Computed values

crystal & symmetry & case & functional & remark & result \\
\hline
a-Si3N4 with 4.3 NH2 sites/nm² and 4.3 NH sites/nm² & - & band of the symmetric N-H stretch of weakly hydrogen-bonded NH2 bonded to Si (mixed with the symmetric N-H stretch of weakly hydrogen-bonded NH2 bonded to Hf and Si; one mode per cell) at the reacting site after the step N-H* + HfCl4 → N-HfCl3* + HCl, A_cell = 1.2 nm² & PBEsol & such values missed their lab check in r2SCAN+rVV10; one small patch, and a learned potential made the glass; the product may have lower forms & band position (harmonic approximation) 3314 cm⁻¹ \\
pristine m-HfO2(-111) surface & - & band of the Hf-N stretch of N bonded to two C and Hf (mixed with the torsion of CH3 bonded to N; one mode per cell) at the reacting site after the step SiMe2(NMe2)2 → SiMe2(NMe2)* + NMe2*, A_cell = 1.3 nm² & rev-vdW-DF2 & such values missed their lab check in r2SCAN+rVV10; the product may have lower forms; less sure, as it couples to atoms that were held & band position (harmonic approximation) 309 cm⁻¹ \\
amorphous SiO2 surface model (OH coverage = 4.1 nm⁻²) & - & band of the scissor of CH2 bonded to C and Si (one mode per cell) at the reacting site after the step O-H* + O-Si(nPr)Cl2* → (O)2Si(nPr)Cl* + HCl (earlier: Si(nPr)Cl3 binds at O-H and loses Cl as HCl), A_cell = 1.5 nm² & r2SCAN+rVV10 & such values missed their lab check in r2SCAN+rVV10; one small patch, and a learned potential made the glass; the product may have lower forms & band position (harmonic approximation) 1424 cm⁻¹; ω_harm (D in place of H) 1049 cm⁻¹ \\
amorphous InGaZnO4 surface model (OH coverage = 6.9 nm⁻²) & - & band of the wag of SiH2 bonded to two O (mixed with the Si-O stretch of OH bonded to Si; one mode per cell) at the reacting site after the step O-SiH3* + H2O → O-SiH2(OH)* + H2 (earlier: SiH3(NiPr2) binds at O-H and loses NiPr2 as HNiPr2), A_cell = 1.2 nm² & r2SCAN+rVV10 & such values missed their lab check in r2SCAN+rVV10; one small patch, and a learned potential made the glass; the product may have lower forms & band position (harmonic approximation) 942 cm⁻¹ \\
bare Mo(110) & - & band of the bend of CH bonded to two C and two Mo (mixed with the C-C stretch of CH bonded to two C and two Mo; C-C stretch of CH bonded to two C and Mo; the 2nd highest in wavenumber of 7 such; one mode per cell) at the reacting site before the step C5H5* + H* → CpH (earlier: CpH dissociates at a bond to H), 1.1 nm² cell & PBEsol & such values missed their lab check in r2SCAN+rVV10 & band position (harmonic approximation) 1249 cm⁻¹ \\
rhombohedral AlLaO3 & R-3c, No. 167 & H_i-Hf_Al complex, charge +1, C1 symmetry, local vibrational mode: the 4th highest of 4 & r2SCAN & its lab check passed, but had no case like this; may depend on the cell's size and k-points & harmonic wavenumber ν̃ 837 cm⁻¹ \\
hydroxylated α-Al2O3(0001) slab bearing 15.3 bridging OH per square nanometer of surface & - & gain peak (mostly the antisymmetric deformation of CH3 bonded to O) in the infrared difference spectrum (after less before, reacting groups only, field normal to the surface, 20 cm-1 line width) of the step O-H* + SiPh(OMe)3 → O-SiPh(OMe)2* + MeOH, A_cell = 1.4 nm² & r2SCAN+rVV10 & such values missed their lab check in r2SCAN+rVV10; the product may have lower forms & band position (harmonic approximation) 1490 cm⁻¹ \\
(2×2)-O/Ru(0001), 0.25 ML in hcp hollow sites & - & gain peak (mostly the rock of CH3 bonded to C) in the infrared difference spectrum (after less before, reacting groups only, field normal to the surface, 20 cm-1 line width) of the step ZnEt2 → ZnEt* + Et*, A_cell = 1.0 nm² & r2SCAN+rVV10 & such values missed their lab check in r2SCAN+rVV10; the product may have lower forms & band position (harmonic approximation) 1159 cm⁻¹ \\
wurtzite GaN & P63mc & B on Ga's site next to a vacancy of N, charge +1, C3v symmetry, local vibrational mode: the 2nd highest of 5, mostly of atoms other than the defect's B & PBEsol at r2SCAN's lattice & - & harmonic wavenumber ν̃ 787 cm⁻¹ \\
diamond-cubic Ge & Fd-3m, No. 227 & C_Ge-Bi_Ge complex, at the measured lattice, charge 0, C3v symmetry, local vibrational mode: the highest of 2, 2-fold degenerate & PBEsol & the cell may be too small & harmonic vibrational frequency (64-site supercell, single k-point) 511 cm⁻¹ \\
otherwise H-terminated Si(110) & - & band of the bend of SiH bonded to three Si (4 modes per cell) beside the reacting site before the step AsH3(g) → AsH2* + H* (at two bonded surface atoms (bare Ge and bare Ge)), A_cell = 1.3 nm² & rev-vdW-DF2 & - & intensity-weighted ⟨ν̃_harm⟩ 603 cm⁻¹ \\
hydroxylated h-La2O3(0001) slab carrying 10.0 OH groups per nm² & - & band of the Mo-O stretch of O bonded to La and Mo (one mode per cell) at the reacting site after the step O-H* + MoO2Cl2 → O-MoO2Cl* + HCl, A_cell = 1.2 nm² & PBEsol & such values missed their lab check in r2SCAN+rVV10; one of several forms of this termination; the product may have lower forms & band position (harmonic approximation) 867 cm⁻¹ \\
4H-SiC & P63mc, No. 186 & P_C-Mg_Si complex, 4H polytype, charge 0, Cs but nearly C3v symmetry, local vibrational mode: the 2nd highest of 4, in a phonon gap & RPBE at r2SCAN's lattice & its lab check passed, but had no case like this & harmonic wavenumber ν̃ 701 cm⁻¹ \\
zinc-blende ZnSe & F-43m & Cl on Se's site next to Li on Zn's site, charge 0, C3v symmetry, local vibrational mode: the highest of 2, 2-fold degenerate & HSE06 at r2SCAN's lattice & - & harmonic vibrational frequency (64-site supercell, single k-point) 399 cm⁻¹ \\